DFT results

Q: What does r2SCAN give for the tetragonal CsP2Rh2(001) surface (I4/mmm, #139)?
A: The E_surf is 0.34 J/m2.